With r2SCAN-L, we obtain for trigonal Ga<sub>3</sub>SbN<sub>3</sub>As [P3m1, No. 156] (at the lattice parameters of Ga<sub>3</sub>AlN<sub>3</sub>As) an average DOS within approximately ±0.2 eV of the Fermi level of 0.193 states/eV per atom.

With DFT-LDA, we obtain for cubic zirconium niobium nitride Zr<sub>3</sub>NbN<sub>4</sub> [Pm-3m, No. 221] (at the lattice parameters of Ti<sub>3</sub>NbN<sub>4</sub>) an average DOS within approximately ±0.2 eV of the Fermi level of 0.313 states/eV per atom.

Calculations on tetragonal SrAl<sub>4</sub> intermetallic [I4/mmm, No. 139] (at the lattice parameters of SrMg<sub>4</sub>) with AM05 yield an average DOS within approximately ±0.2 eV of the Fermi level of 0.581 states/eV per atom.

With HSE, we obtain for tetragonal MgHfPd<sub>2</sub> intermetallic [P4/mmm, No. 123] an average DOS within approximately ±0.2 eV of the Fermi level of 0.414 states/eV per atom and an average v<sub>F</sub> of 7.795 10⁵ m/s.

With r2SCAN+D3(BJ)-ATM, we obtain for ZrNbCGa [P-3m1] an average DOS within approximately ±0.2 eV of the Fermi level of 0.287 states/eV per atom.

Calculations on monoclinic tin rhenium sulfide SnReS<sub>4</sub> [Cm, No. 8] with rVV10 yield an average DOS within approximately ±0.2 eV of the Fermi level of 0.219 states/eV per atom, a G<sub>VRH</sub> of 21.22 GPa, a Young's modulus (Voigt–Reuss–Hill average) of 54.26 GPa and a Poisson's ratio (Hill) of 0.279.

Calculations on orthorhombic Ba<sub>2</sub>Zn<sub>2</sub>Al intermetallic [Immm, No. 71] with MS2 yield an average DOS within approximately ±0.2 eV of the Fermi level of 0.669 states/eV per atom.

Calculations on cubic iridium germanide IrGe<sub>2</sub> [Fm-3m, No. 225] (at the lattice parameters of IrSn<sub>2</sub>) with WC yield an average DOS within approximately ±0.2 eV of the Fermi level of 0.505 states/eV per atom and an average v<sub>F</sub> of 6.264 10⁵ m/s.

Calculations on orthorhombic WCo<sub>2</sub> intermetallic [Immm, No. 71] with WC yield an average DOS within approximately ±0.2 eV of the Fermi level of 1.290 states/eV per atom, an average v<sub>F</sub> of 2.543 10⁵ m/s, a spin polarisation of the electronic states near the Fermi level of -27.29 % and a maximum local spin moment of 0.440 Bohr magnetons.

With LDA (VWN), we obtain for A15 V<sub>3</sub>Al an average DOS within approximately ±0.2 eV of the Fermi level of 1.955 states/eV per atom and a maximum local spin moment of 0.000 Bohr magnetons.

Calculations on tetragonal Cu<sub>5</sub>AuIn<sub>2</sub> intermetallic [I4/mmm, No. 139] (at the lattice parameters of Pd<sub>5</sub>AuIn<sub>2</sub>) with r²SCAN yield an average DOS within approximately ±0.2 eV of the Fermi level of 0.306 states/eV per atom.

Calculations on MnFe2ZnN [P4/mmm] with GGA-PBEsol yield an average DOS within approximately ±0.2 eV of the Fermi level of 0.800 states/eV per atom, a spin polarisation of the electronic states near the Fermi level of -11.41 % and a maximum local spin moment of 1.318 Bohr magnetons.

With r2SCAN+D3(BJ), we obtain for cubic platinum copper antimonide Pt<sub>6</sub>CuSb [Fm-3m, No. 225] an average DOS within approximately ±0.2 eV of the Fermi level of 0.678 states/eV per atom.

With HSE, we obtain for tetragonal TiNb<sub>2</sub>Ga intermetallic [P4/mmm, No. 123] an average DOS within approximately ±0.2 eV of the Fermi level of 0.812 states/eV per atom.

With LAK, we obtain for tetragonal NbCu<sub>3</sub> intermetallic [I4/mmm, No. 139] an average DOS within approximately ±0.2 eV of the Fermi level of 0.358 states/eV per atom and an average v<sub>F</sub> of 4.204 10⁵ m/s.

With r²SCAN, we obtain for tetragonal cobalt silicide Co<sub>4</sub>Si [I4/m, No. 87] an average DOS within approximately ±0.2 eV of the Fermi level of 0.720 states/eV per atom, a spin polarisation of the electronic states near the Fermi level of -52.67 % and a maximum local spin moment of 1.673 Bohr magnetons.

Calculations on tetragonal LiZrBi intermetallic [P4/nmm, No. 129] with WC yield an average DOS within approximately ±0.2 eV of the Fermi level of 0.965 states/eV per atom.

Calculations on tetragonal CoLi<sub>7</sub> intermetallic [I4/mmm, No. 139] with r²SCAN yield an average DOS within approximately ±0.2 eV of the Fermi level of 0.392 states/eV per atom, a spin polarisation of the electronic states near the Fermi level of -4.60 % and a maximum local spin moment of 1.978 Bohr magnetons.

Calculations on rhombohedral titanium tantalum carbide TiTaC [R3m, No. 160] with SCAN yield an average DOS within approximately ±0.2 eV of the Fermi level of 0.645 states/eV per atom and an average v<sub>F</sub> of 3.785 10⁵ m/s.

Calculations on antiperovskite SnY<sub>3</sub>C with DFT-LDA yield an average DOS within approximately ±0.2 eV of the Fermi level of 0.445 states/eV per atom.

Calculations on orthorhombic ordered NbAs<sub>0.25</sub>P<sub>0.75</sub> [Pmm2, No. 25] with MS-PBEl yield an average DOS within approximately ±0.2 eV of the Fermi level of 0.119 states/eV per atom.

Calculations on tetragonal ZrVAg intermetallic [P4/nmm, No. 129] (under 2.5 GPa) with HSE yield an average DOS within approximately ±0.2 eV of the Fermi level of 0.610 states/eV per atom.

Calculations on tetragonal Mo<sub>3</sub>Pt<sub>2</sub>Cu<sub>3</sub> intermetallic [P-4m2, No. 115] with rev-vdW-DF2 yield an average DOS within approximately ±0.2 eV of the Fermi level of 0.631 states/eV per atom.

Calculations on orthorhombic indium telluride In<sub>2</sub>Te [Cmcm, No. 63] with GGA-PBEsol yield an average DOS within approximately ±0.2 eV of the Fermi level of 0.404 states/eV per atom.